DFT results

- the aqueous conversion of [WO2Cl(OH)2(H2O)]⁻ (distorted octahedral, singlet) to [WO2Cl(OH)2]⁻ (square pyramidal, singlet), balanced by liquid water: r²SCAN-D4/SMD//B3LYP-D4 with no outer waters (remark: not checked against measurements) standard Gibbs free energy change at 25 °C 2.7 kJ/mol
- aqueous conversion of [Ru(C2H5O7P2)(OH)(H2O)3]⁻ (octahedral, doublet, ligand bound by 2 phosphoryl O, protonated at alcohol O and phosphoryl O) to [Ru(C2H4O7P2)(H2O)3]⁻ (octahedral, doublet, ligand bound by 1 alcohol O and 2 phosphoryl O, protonated at phosphoryl O), balanced by liquid water; ligand, in any protonation state: 1-hydroxyethane-1,1-diphosphonate: ωB97M-V/SMD//B3LYP-D4 with no outer waters (remark: not checked against measurements) standard Gibbs free energy change at 25 °C 7.4 kJ/mol
- aqueous conversion of [Cu(C2H3N3)(H2O)2]⁺ (distorted T-shaped, singlet, ligand bound by 1 ring N, protonated at ring N) to [Cu(C2H3N3)(H2O)]⁺ (linear, singlet, ligand bound by 1 ring N, protonated at ring N), balanced by liquid water; ligand, in any protonation state: 1,2,4-triazole: LC-ωPBE-D3(BJ)/SMD//B3LYP-D4 with no outer waters (remark: not checked against measurements) standard Gibbs free energy change at 25 °C -3.9 kJ/mol
- aqueous conversion of [Cu(C3H3O4)(H2O)2] (distorted T-shaped, singlet, ligand bound by 1 carboxyl O, protonated at carboxyl O) to [Cu(C3H3O4)(H2O)3] (tetrahedral, singlet, ligand bound by 1 carboxyl O, protonated at carboxyl O), balanced by liquid water; ligand, in any protonation state: malonate: PBE0-D3(BJ)/SMD//B3LYP-D4 with no outer waters (remark: not checked against measurements) standard Gibbs free energy change at 25 °C 12.5 kJ/mol